At the DFT (r2SCAN) level, Ti2Pt(112) [I4/mmm] shows a WF of 3.87 eV. At the r2SCAN+rVV10 level, the (0001) surface of La2TeBr2 [R-3m] shows a WF of 3.75 eV. At the r2SCAN+rVV10 level, KMnCl3 [Pnma] shows a theoretical lowest direct bandgap of 3.08 eV. According to r2SCAN+rVV10, RuGa2 [Fddd] has a K0 of 186 GPa. According to DFT (PBEsol), LaIrIn2 [Cmcm] has a net spin moment of 0.00 μB per atom. At the r2SCAN+rVV10 level, Sb(N3)Cl4 [P21/c] shows a theoretical lowest direct bandgap of 2.32 eV. At the r2SCAN+rVV10 level, KLiGeF6 [P312] shows a net spin moment of 0.00 μB per atom. At the hybrid DFT (HSE06) level, InCr3Re2Se8 [R-3m] shows a theoretical band gap of 0.11 eV. According to hybrid DFT (HSE06), Y2CTe [R-3m] has a theoretical density of 5.94 g/cm³ and a decomposition energy ΔEd (compound minus competing phases) of 8 meV/atom. At the anisotropic Eliashberg theory in r2SCAN level, LaIrSi3 [I4mm] shows an anisotropic Migdal–Eliashberg critical temperature Tc calculated with r²SCAN of 0.8 K. In the lab, it shows a superconducting temperature of 0.9 K. According to DFT (r2SCAN), Cu2CdSiSeS3 [Pmn21] has a ΔHf of -0.59 eV/atom. According to Boltzmann equation in r2SCAN, ordered Mg0.8Zn0.2O [C2/m] has a proportion of κL due to wave-like phonon tunnelling at 300 K (Boltzmann equation, r2SCAN) of 4.58 %, a κL anisotropy (max/min) at 300 K from the r²SCAN phonon BTE of 1.86, a lattice thermal conductivity along the least conductive direction at 300 K (BTE, r2SCAN) of 11.38 W/(m K), a mean relative phonon linewidth at 300 K (r2SCAN) of 1.4 % and a κl,avg (300 K, phonon BTE, r2SCAN) of 16.25 W/(m K).